Calculated properties

| Formula | Symmetry | System | Functional | Result |
|---|---|---|---|---|
| CsYS2 | R-3m | - | HSE06 | calculated lowest direct band-gap energy E_dir 3.698 eV |
| Cu2 Sc3 Zn1 | P4/mmm, #123 | -1% axial strain in the [110] direction | r2SCAN+D3(BJ)-ATM | density of states N(E) averaged over approximately E_F ± 0.2 eV 0.622 states/eV per atom; strain energy per atom 0.626 meV atom⁻¹; uniaxial stress (tension positive) -1.308 GPa |
| ZrZnSb2 | Amm2 | - | r2SCAN | cell volume per atom 22.5 A^3/atom |
| In5 La1 Rh1 | P4/mmm, #123 | - | PBEsol | E_f -0.50 eV atom⁻¹ |